compound; system; method; Si-O bond length of the newly formed bond in the product [Å]; N-Zn bond length of the newly formed bond in the product [Å]
adsorbate-free (10-10) surface of wurtzite-type ZnO; reaction SiH2(NEt2)2 → SiH2(NEt2)* + NEt2* (dissociative adsorption), 1.34 nm² surface cell; r²SCAN+rVV10; 1.63; 1.93